First-principles data

We ran SevenNet-l3i5 (machine-learned potential) on 4H hexagonal metallic silver and found that its bulk elastic modulus is 93 GPa. When Ag (fcc, Fm-3m) is measured, the bulk modulus is 100 GPa (commercial purity).
We ran rVV10 on Ga4TeSeS2 in P3m1 and found that its bulk elastic modulus is 32 GPa.
We ran PBEsol on CsGeCl3 in Pm-3m (on the lattice of CsGeBr3) and found that its bulk elastic modulus is 15 GPa.
We ran PBEsol on galena (PbS) in Fm-3m (started as rocksalt) and found that its bulk elastic modulus is 60 GPa. Experimentally, it has a bulk modulus of 58.6 GPa (galena, 298 K, adiabatic, from single-crystal constants).